DFT results

* Pt7PdGe3Si5 (space group Pm, monoclinic), neutral Pd antisite on the Ge site (next to 2 Ge, 2 Pd and 4 Pt), 32-atom cell, from the pure elements: DFT (PBEsol) E_f 0.3 eV